Calculated properties

benzene adsorbed on amorphous SiO2 with 4.1 F per nm², molecular adsorbate, areal density 0.69 nm⁻²; rev-vdW-DF2//r2SCAN+rVV10 (remark: not checked against measurements; one small patch, and a learned potential made the glass; the surface is metastable, as it has a lower form); adsorption energy (negative if bound): -0.45 eV
hexafluorobutadiene adsorbed on amorphous Al2O3 with 7.2 OH per nm², molecular adsorbate, areal density 0.90 nm⁻²; rev-vdW-DF2//r2SCAN+rVV10 (remark: not checked against measurements; one small patch, and a learned potential made the glass; the surface is metastable, as it has a lower form); adsorption energy (negative if bound): -0.68 eV
atomic Br adsorbed on hydroxylated anatase TiO2(001), with 4.7 terminal OH per nm², surface concentration 0.78E14 cm-2; rev-vdW-DF2//r2SCAN+rVV10 (remark: not checked against measurements; the real surface's reconstruction is left out); adsorption energy (negative if bound): -0.58 eV; adsorption energy (against half a free Br2 molecule): 0.66 eV
WF$_6$ on OH/H-terminated Ge(100)-(2×1), one of each per dimer, with the OH groups all on one side of the dimer row, molecular adsorbate, areal density 0.78 nm⁻²; rev-vdW-DF2//r2SCAN+rVV10 (remark: not checked against measurements); adsorption energy (negative if bound): -0.70 eV
CpH adsorbed on Ni-terminated δ-Ni2Si(100) (axes b < a < c); r2SCAN+rVV10//rev-vdW-DF2 (remark: the same calculation in rev-vdW-DF2 missed its lab check); adsorption energy (negative if bound): -2.41 eV; formation energy (against CH4(g) and H2(g)): 4.35 eV
RuO$_4$ adsorbed on monolayer WSe$_2$ (freestanding), molecular adsorbate, areal density 0.66 nm⁻²; r2SCAN+rVV10 (remark: not checked against measurements; the gap nearly closes, so it's sensitive to the cell and method); adsorption energy (negative if bound): -0.46 eV
HfCl4 adsorbed on bare β-Mo2N(001), coverage 0.69 per nm², intact; vdW-DF2 (remark: the same calculation in r2SCAN+rVV10 missed its lab check; the surface is metastable, as it has a lower form); adsorption energy (negative if bound): -2.53 eV
CH$_2$CNH adsorbed on HfN(100) exposing both Hf and N atoms; RPBE//rev-vdW-DF2 (remark: the same calculation in rev-vdW-DF2 missed its lab check); adsorption energy (negative if bound): -1.78 eV; formation energy (against CH4(g), NH3(g) and H2(g)): 2.64 eV
Al(CH$_3$)$_2$Cl/Al$_3$Ta(110) (Al-terminated); r2SCAN+rVV10//rev-vdW-DF2 (remark: the same calculation in rev-vdW-DF2 missed its lab check); adsorption energy (negative if bound): -1.69 eV; formation energy (against Al(s), CH4(g), HCl(g) and H2(g)): -1.47 eV
SiH$_2$Cl$_2$ on the bare AlN(10$\bar{1}$0) surface, molecular adsorbate, areal density 1.08 nm⁻²; RPBE-D3//r2SCAN+rVV10 (remark: not checked against measurements; at best metastable, as a reacted form is lower in r2SCAN+rVV10); adsorption energy (negative if bound): -0.77 eV
CF$_4$/Cu(111); optB88-vdW//rev-vdW-DF2 (remark: the same calculation in rev-vdW-DF2 missed its lab check); adsorption energy (negative if bound): -0.20 eV; formation energy (against HF(g), CH4(g) and H2(g)): 2.26 eV
HCl adsorbed on bare Si(111), with adatoms and rest atoms (2×2), coverage 0.65 per nm², intact; HSE06-D3//r2SCAN+rVV10 (remark: the same calculation in r2SCAN+rVV10 missed its lab check; at best metastable, as a reacted form is lower in r2SCAN+rVV10); adsorption energy (negative if bound): -0.43 eV
MoF3 adsorbed on Si-terminated hexagonal MoSi2(10-11); RPBE//rev-vdW-DF2 (remark: the same calculation in rev-vdW-DF2 missed its lab check; the surface itself rearranges; a bond is so stretched that an adsorbate may be little more than its pieces; some starts fell apart, so it may be short-lived); adsorption energy (negative if bound): -2.58 eV; formation energy (against Mo(s), HF(g) and H2(g)): -1.63 eV
Ta(NMe2)5 adsorbed on amorphous HfO2 with 6.7 OH per nm², coverage 0.84 per nm², intact; r2SCAN+rVV10 (remark: not checked against measurements; one small patch, and a learned potential made the glass; a bond of the surface opens); adsorption energy (negative if bound): -1.74 eV
adsorbed W(CO)$_6$ on bare Ir(111), molecular adsorbate, areal density 0.98 nm⁻²; rev-vdW-DF2 (remark: the same calculation in r2SCAN+rVV10 missed its lab check; at best metastable, as a reacted form is lower in r2SCAN+rVV10); adsorption energy (negative if bound): -1.52 eV
NH3 adsorbed on fluorinated bixbyite In2O3(111), with 3.4 bridging F per nm², coverage 0.56 per nm², intact; HSE06-D3//r2SCAN+rVV10 (remark: not checked against measurements); adsorption energy (negative if bound): -1.32 eV